{"formula": "RbKTiCl6", "sg": "I-4", "case": "lattice fixed to that of RbKZrCl6", "xc": "RS-DDH+SOC", "calculated bandgap energy [eV]": 5.01}
{"formula": "ScNbZn4", "sg": "F-43m", "xc": "vdW-DF", "density of states within about 0.2 eV of the Fermi energy [states/eV per atom]": 1.478}